According to HSE, Sr2(CO3)(SeO3) [P21/m, no. 11] has a theoretical minimum vertical gap between the valence and conduction bands of 6.03 eV.
At the r2SCAN+rVV10 level, AgGeBr3 [R3c, no. 161] shows a theoretical minimum vertical gap between the valence and conduction bands of 2.51 eV.
According to HSE, LiCaN [Pnma] has a theoretical minimum vertical gap between the valence and conduction bands of 2.43 eV.
At the HSE level, KGaS2 [C2/c, no. 15] shows a theoretical minimum vertical gap between the valence and conduction bands of 4.24 eV.
At the r2SCAN+rVV10 level, Li7NBr4 [Immm, no. 71] shows a theoretical minimum vertical gap between the valence and conduction bands of 3.00 eV.
According to HSE, CaAl2Se4 [Cccm, no. 66] has a theoretical minimum vertical gap between the valence and conduction bands of 3.99 eV.
According to HSE, Rb3BrF2 [P-3m1, no. 164] has a theoretical minimum vertical gap between the valence and conduction bands of 5.16 eV.
According to HSE, Bi3SbTe2Se4 [R3m] has a theoretical minimum vertical gap between the valence and conduction bands of 1.03 eV.
At the r²SCAN level, K3GaO3 [C2/m, no. 12] shows a theoretical minimum vertical gap between the valence and conduction bands of 3.33 eV.
According to r²SCAN, CdZnS2 [I-42d, no. 122] has a theoretical minimum vertical gap between the valence and conduction bands of 1.98 eV.
At the HSE06+D3 level, Ge(NH3)F2 [Cm, no. 8] shows a theoretical minimum vertical gap between the valence and conduction bands of 5.54 eV, a ρ of 2.60 g/cm^3 and a decomposition energy (negative if stable) of 104 meV/atom.
According to HSE, KLiBeF4 [R3, no. 146] has a theoretical minimum vertical gap between the valence and conduction bands of 9.24 eV.
According to r²SCAN, MoPN [Pmn21, no. 31] has a theoretical minimum vertical gap between the valence and conduction bands of 0.70 eV.
According to HSE, ilmenite-type ZnSiO3 [R-3] has a theoretical minimum vertical gap between the valence and conduction bands of 6.15 eV, a ρ of 5.24 g/cm^3 and a decomposition energy (negative if stable) of 142 meV/atom. Experiment gives ZnSiO3 (R-3) a density of 5.253 g/cm³ (ilmenite, X-ray density, powder X-ray diffraction).
According to HSE, ScAlO3 [R3c, no. 161] has a theoretical minimum vertical gap between the valence and conduction bands of 6.82 eV.
At the r²SCAN level, SrAgP [P63/mmc, no. 194] shows a theoretical minimum vertical gap between the valence and conduction bands of 0.59 eV.
According to HSE, LiCrSnSe4 [P2/m, no. 10] has a theoretical minimum vertical gap between the valence and conduction bands of 1.46 eV.
According to HSE, Sr6N3Br2F [P-3m1] has a theoretical minimum vertical gap between the valence and conduction bands of 2.85 eV.
At the r2SCAN+D4 level, RhTe6Br3 [R-3c, no. 167] shows a theoretical minimum vertical gap between the valence and conduction bands of 1.54 eV.
According to HSE, BaPtSe [Cmcm, no. 63] has a theoretical minimum vertical gap between the valence and conduction bands of 0.95 eV, a ρ of 7.85 g/cm^3 and a decomposition energy (negative if stable) of 190 meV/atom.
At the PBE0 level, CaAl2Si2O8 [P-3c1, no. 165] shows a theoretical minimum vertical gap between the valence and conduction bands of 7.39 eV and a ρ of 2.76 g/cm^3. Measurements on CaAl2Si2O8 (anorthite, P-1) find a density of 2.76 g/cm³ (298 K, X-ray).
According to HSE, NbOCl3·H2O [P21/m] has a theoretical minimum vertical gap between the valence and conduction bands of 4.25 eV.
According to HSE, CsNa2Ag3P2 [R-3m, no. 166] has a theoretical minimum vertical gap between the valence and conduction bands of 1.16 eV.
At the HSE level, CuAl4Sb3Te2 [I-4m2] shows a theoretical minimum vertical gap between the valence and conduction bands of 1.57 eV.
At the HSE level, γ-NH4Br shows a theoretical minimum vertical gap between the valence and conduction bands of 5.57 eV.
At the HSE level, TaIBr2F6 [C2, no. 5] shows a theoretical minimum vertical gap between the valence and conduction bands of 3.11 eV.
At the HSE level, RbNbO3 [R3m, no. 160] shows a theoretical minimum vertical gap between the valence and conduction bands of 5.11 eV, a ρ of 5.48 g/cm^3 and a decomposition energy (negative if stable) of 74 meV/atom.
According to r2SCAN+rVV10, TlAuCl4 [C2/m] has a theoretical minimum vertical gap between the valence and conduction bands of 1.56 eV.
According to HSE, CsSmHf2O6 [Pmc21] (remark: 4f levels left out) has a theoretical minimum vertical gap between the valence and conduction bands of 5.50 eV.
At the r²SCAN level, alpha-NaAlO2 [R-3m] shows a theoretical minimum vertical gap between the valence and conduction bands of 5.91 eV.
According to PBE0, Cs2HfF6 [Fm-3m] has a theoretical minimum vertical gap between the valence and conduction bands of 9.98 eV and a ρ of 4.45 g/cm^3.
At the HSE level, wurtzite AlSb shows a theoretical minimum vertical gap between the valence and conduction bands of 1.60 eV, a ρ of 4.20 g/cm^3 and a decomposition energy (negative if stable) of 7 meV/atom. As measured, AlSb (cubic, F-43m) has a density of 4.26 g/cm³ (298 K). As measured, AlSb (zincblende, F-43m) has a smallest direct gap of 2.3 eV (0 K, at zone centre).